Computed values

Calculations on Al2Mo3W3 (R32) with PET-MAD-S 1.6 (machine-learned potential) yield a volume of 15.3 Å³ per atom. With r2SCAN+SOC, we obtain for the Ta_{Hf}⁰ defect (next to 4 C and 2 N) in Ta2Hf2C3N (Pmmm) (32-atom cell, from the pure elements) (remark: doubtful: it includes the strain energy of another functional's geometry) a formation energy of 1.35 eV.